DFT results

Task: estimate the rev-vdW-DF2 result for O2 adsorbed on Pt(111), with a quarter layer of O in fcc hollows (2×2) (coverage 0.94 per nm², intact).
Answer: shortest interfacial O-Pt bond, adsorbate O to substrate Pt 2.09 angstrom